1. hydroxylated (101) face of α-cristobalite SiO₂ with 4.9 OH nm⁻² present as single silanols, band of the Si-O stretch of O bonded to Hf and Si (one mode per cell) at the reacting site after the step O-H* + Hf(MeCp)2Me(OMe) → O-Hf(MeCp)2Me* + MeOH, 1.6 nm² cell: r2SCAN+rVV10 (remark: not checked against measurements; the product may have lower forms) out-of-plane IR intensity per cell 320 km/mol